DFT results

We ran HSE06 on r2SCAN geometries on an O atom (bonded to 2 In and 2 Zn; 2.88 Å from the defect) at interstitial H (charge -1; as H on metal; nearest metals Zn at 1.6 Å, Ga at 2.0 Å, Zn at 2.2 Å, Zn at 2.8 Å and Ga at 2.9 Å) in amorphous InGaZnO₄ quenched at 3 K/ps (remark: such values missed their lab check; a learned potential made the glass; usually not the lowest form at this charge) and found that its ¹⁷O quadrupolar coupling constant C_Q is 3.94 MHz.